DFT results

Crystal, Symmetry, System, experiment, Functional, Remark, net magnetic moment μ [Bohr magnetons per atom]
Zr₃MnO, "Pm3̄m, #221", -2% uniaxial strain along [110], -, PBEsol+U, -, 0.73
Sc₃VO₄Br₄, "Fmm2, #42", at 3 GPa, -, r2SCAN+D3(BJ), -, 0.17
CdMn₂SnO₆, "R3, #146", -, -, PBEsol+U, -, 0.80
NiCo₂Pd, "P4mm, #99", -, -, AM05, -, 1.09
PrAuSi, "P6₃mc, #186", -, -, PBEsol+U, "doubtful: the run may have ended in a false, metastable or unconverged electronic or spin state", 0.74
BaCo₂F₆, "P3̄1m, #162", +2.4% uniaxial strain along [11-20], -, PBEsol+U, -, 0.67
HfZrMn₄, "F4̄3m, #216", -, -, rev-vdW-DF2+SOC, -, 0.45
AlB2-type manganese diboride, -, -0.75% uniaxial strain along [1-100], "unstrained MnB2 (P6/mmm): saturation moment per atom = 0.19 μB (per Mn atom, corrected for Mn3B4 impurity)", r2SCAN, -, 0.00
Zr₃NiIn₂, "P3̄m1, #164", -, -, PBEsol, -, 0.03
Fe₃In, "Pm3̄m, #221", -, -, MS-B86bl, -, 1.82
CrMn2Ni, P4/mmm, +0.75% uniaxial strain along [100], -, LAK, -, 2.38
LuFeNO, "P4/mmm, #123", -, -, vdW-DF2, -, 0.97
CoSr₂I₆, "C2/m, #12", -, -, r2SCAN, -, 0.33
Co₂PtNi, "I4/mmm, #139", "-3% biaxial strain in the (100) plane, other dimensions held", -, HSE06, -, 1.32
cobalt(II) telluride, "P6₃/mmc, #194", on the lattice of CrTe, -, r2SCAN+SOC, -, 0.97
YCo₂Zn, "R3m, #160", -, -, HSE06, -, 0.76
MnIr2Ga, P4/mmm, -, -, PBEsol, -, 1.00
Co₂RuSi₂, "I4/mmm, #139", "+2% biaxial strain in the (001) plane, other dimensions held", -, HSE06, -, 0.44
Ba₂MnZn₂As₂O₂, "I4/mmm, #139", +0.5% biaxial strain in the (001) plane, -, AM05, -, 0.54
L12 Fe₃Ge, -, +1.6% biaxial strain in the (001) plane, "unstrained Fe3Ge (cubic L1_2 (ε1), Pm-3m): saturation moment per atom = 1.65 μB (0 K)", LDA+SOC, -, 1.56
manganese diselenide, "P6₃/mmc, #194", -, "MnSe2 (P-3m1): saturation moment per atom = 1.3 μB (monolayer, film, approximate, MBE-grown on GaSe-seeded GaAs)", optB88-vdW, not the ground state, 0.65
MgMn₂Au₂Sn, "Imm2, #44", -, -, N12, not the ground state; doubtful: it relaxed to a cell whose proportions differ from the given one's by over 8%, 1.15
SrCo3Al2, P6/mmm, -, -, vdW-DF, -, 0.33
MnBiSbO₆, "P312, #149", -, -, HISS, -, 0.56